Relaxed structures from a DFT study of a Ga dangling bond (backed by three As) near the interface of Al2O3 on In0.5Ga0.5As(110)

They can include metastable forms and reference structures, such as a clean host or a free molecule. Learned potentials proposed many of the starting structures, and made any amorphous part.

A reaction's end (Al60As54FGa30H3In24O90), relaxed in HSE06:
262
Lattice="11.849 0 0 0 12.4576 0 0.4713 -0.3127 30.4117" pbc="T T T"
As 1.641 4.131 0.156
As 1.6 8.267 0.201
As 7.358 8.269 0.174
As 1.637 -0.001 0.315
As 7.812 4.142 0.404
Ga 9.068 1.911 0.636
Ga 2.999 6.217 0.586
Ga 8.895 6.457 0.651
Ga 8.949 10.024 0.721
Ga 2.736 10.321 0.837
As 7.751 12.281 0.827
Ga 2.775 2.109 0.88
H 8.576 12.295 2.101
In 0.219 4.136 2.37
In 6.135 4.166 2.479
In 0.261 8.235 2.461
In 6.076 8.232 2.461
In 0.178 12.374 2.498
As 10.49 2.038 2.62
As 4.475 2.127 2.632
As 4.468 6.176 2.585
As 10.438 6.206 2.554
As 4.419 10.269 2.614
As 10.454 10.261 2.641
In 5.857 12.407 2.695
Ga 9.011 2.028 4.645
As 1.697 4.126 4.579
As 7.666 4.114 4.61
Ga 9.041 6.194 4.633
As 1.745 8.225 4.623
As 7.638 8.25 4.585
As 1.734 12.407 4.625
As 7.609 -0.047 4.669
Ga 3.073 2.062 4.7
Ga 3.133 6.161 4.66
Ga 3.078 10.316 4.696
Ga 9.002 10.323 4.659
In 0.132 -0.043 6.698
As 10.379 2.023 6.713
In 0.121 4.104 6.675
In 6.074 4.101 6.706
As 4.473 6.167 6.727
As 10.379 6.178 6.716
In 6.066 8.243 6.691
In 0.12 8.252 6.677
As 4.478 10.327 6.724
As 10.383 10.338 6.707
In 6.054 -0.038 6.777
As 4.457 2.038 6.756
As 1.716 -0.048 8.783
As 7.653 -0.042 8.838
Ga 3.073 2.039 8.825
Ga 9.025 2.029 8.803
As 1.698 4.106 8.777
As 7.654 4.098 8.798
Ga 3.074 6.179 8.77
Ga 9.022 6.177 8.803
As 1.707 8.258 8.76
As 7.66 8.253 8.774
Ga 3.084 10.33 8.767
Ga 9.019 10.338 8.777
As 4.465 6.17 10.811
In 6.058 8.24 10.849
As 4.486 10.328 10.794
As 10.37 10.337 10.841
In 6.04 -0.028 10.911
In 11.98 -0.046 10.872
As 4.44 2.031 10.904
As 10.378 2.03 10.885
In 6.052 4.094 10.878
In 11.984 4.094 10.888
As 10.389 6.174 10.883
In 11.977 8.263 10.856
As 1.753 -0.082 12.935
As 1.765 4.098 12.95
Ga 3.114 6.18 12.869
As 1.758 8.264 12.902
Ga 3.163 10.329 12.864
Ga 8.919 10.358 12.852
As 7.588 -0.008 13.013
Ga 3.114 2.007 13.017
Ga 8.984 2.035 12.954
As 7.607 4.114 12.99
Ga 9 6.176 12.951
As 7.615 8.233 12.952
In 11.854 -0.108 14.883
In 11.95 8.328 14.935
As 10.273 10.295 14.863
As 4.59 10.395 14.873
As 10.461 2.057 14.955
In 12.042 4.11 15.034
As 4.384 6.168 14.981
As 10.435 6.179 14.992
In 6.009 8.218 15.044
In 6 4.09 15.092
As 4.458 2.002 15.152
In 6.239 0.001 15.31
Ga 2.616 6.454 16.699
Ga 3.033 10.307 16.735
As 1.629 -0.09 16.919
Ga 8.93 10.278 16.936
Ga 2.807 2.036 17.025
As 7.897 3.868 16.955
Ga 9.011 6.049 17.004
As 1.384 8.489 17.139
As 7.571 8.086 17.177
Ga 9.548 1.823 17.254
As 1.485 4.256 17.321
As 7.818 0.001 17.44
H 3.988 10.415 17.999
H 7.116 3.996 18.245
O 3.582 6.63 18.343
O 10.325 9.973 18.301
O 10.774 2.793 18.442
O 3.399 1.448 18.901
O 9.954 5.527 18.853
O 10.471 0.455 19.058
O 4.976 4.058 19.148
Al 11.308 4.404 19.066
Al 10.98 11.322 19.223
Al 2.102 0.131 19.288
Al 3.789 5.278 19.42
Al 3.858 7.841 19.586
Al 7.032 8.431 19.632
O 5.16 9.018 19.59
Al 9.73 9.09 19.737
O 8.04 9.858 19.699
O 0.793 11.164 19.732
O 8.752 7.647 19.883
Al 11.167 1.796 19.951
Al 4.019 2.675 19.998
O 6.263 11.558 20.076
O 2.771 4.074 20.235
O 1.11 1.349 20.271
Al 8.991 6.013 20.256
Al 4.852 10.606 20.337
O 3.197 11.27 20.251
O 5.938 2.291 20.417
Al 6.23 4.008 20.408
O 0.717 5.707 20.421
O 2.293 8.361 20.352
O 7.34 5.371 20.548
O 4.518 6.496 20.534
Al 1.884 10.099 20.541
O 10.954 3.59 20.72
O 11.277 8.525 20.678
Al 6.317 0.668 20.767
O 10.063 10.718 20.777
Al 8.088 11.18 20.78
Al 0.786 7.39 20.909
O 8.045 0.505 21.117
O 6.685 7.935 21.407
Al 1.646 4.607 21.489
Al 5.928 6.308 21.625
O 10.684 1.178 21.692
O 3.548 2.141 21.683
Al 1.857 1.779 21.798
O 5.422 4.493 21.918
O 9.831 5.913 21.866
Al 11.177 9.932 21.983
O 5.242 0.411 22.084
O 4.968 10.183 22.11
Al 9.028 1.38 22.228
Al 10.225 4.181 22.23
O 1.185 9.953 22.156
O 7.745 10.469 22.41
O 1.135 3.191 22.522
O 8.766 3.111 22.59
Al 6.437 9.246 22.561
O 2.603 5.432 22.716
O 0.563 7.077 22.717
O 1.424 0.497 22.969
Al 4.822 1.97 23.004
Al 10.624 7.14 23.001
Al 11.48 0.407 23.062
O 5.183 6.57 23.195
O 10.419 8.868 23.192
Al 4.752 11.604 23.242
Al 4.288 5.02 23.334
O 11.041 11.23 23.3
O 8.942 0.42 23.713
O 11.133 4.372 23.716
Al 1.958 9.662 23.722
O 2.88 8.179 23.831
O 6.451 1.967 23.894
Al 1.951 6.614 23.922
Al 7.947 11.378 23.962
Al 7.631 3.276 24.086
O 4.28 3.417 24.057
O 3.198 10.894 24.139
O 4.093 0.728 24.162
O 6.106 8.724 24.19
O 6.249 11.681 24.193
Al 0.467 2.984 24.3
O 11.188 1.54 24.372
Al 4.505 7.631 24.417
Al 2.353 0.569 24.496
O 7.056 4.777 24.579
O 10.115 6.697 24.617
Al 10.715 10.032 24.603
O 3.546 6.025 24.908
O 0.692 9.681 24.918
O 2.068 2.241 24.966
O 8.865 10.269 24.959
Al 9.515 1.257 25.227
Al 5.997 0.664 25.27
O 8.832 2.888 25.343
Al 11.222 5.325 25.257
O 0.884 6.39 25.39
Al 3.699 2.806 25.597
O 12.074 3.829 25.856
Al 6.54 8.49 25.903
O 2.053 -0.201 26.045
O 7.714 0.449 25.952
Al 3.317 11.021 25.977
O 7.52 7.004 26.068
Al 9.268 7.024 26.147
O 4.816 8.134 26.142
Al 6.884 5.284 26.213
O 5.008 1.793 26.341
O 4.923 11.457 26.307
O 10.769 10.311 26.379
Al 3.765 5.605 26.644
O 2.966 3.986 26.75
O 10.188 5.64 26.753
O 2.519 9.701 26.826
Al 0.652 9.939 26.772
Al 8.975 10.089 26.782
O 10.082 1.389 26.88
O 5.366 5.299 26.902
O 7.128 9.804 26.916
Al 8.978 3.033 27.143
Al 1.169 6.807 27.133
Al 1.302 3.662 27.25
O 9.445 8.361 27.275
O 2.884 6.956 27.43
O 7.734 4.299 27.454
Al 3.733 8.551 27.526
O 12.146 8.268 27.582
Al 7.914 0.333 27.716
Al 5.752 10.724 27.684
Al 1.758 0.316 27.821
O 0.937 1.969 27.824
O 0.727 5.263 27.947
O 0.499 11.453 27.96
O 9.064 11.456 27.974
Al 4.958 1.196 28.083
Al 11.079 1.842 28.236
O 6.281 -0.135 28.293
O 3.39 0.542 28.253
O 8.026 1.985 28.257
O 10.397 3.492 28.301
Al 10.841 5.198 28.338
O 4.732 9.578 28.477
Al 10.657 8.245 28.61
Al 6.931 3.327 28.82
Al 10.716 11.472 28.768
O 5.428 2.553 29.025
O 10.501 6.595 29.34
O 10.69 0.697 29.495
O 10.578 9.805 29.478
F 4.66 5.966 29.631
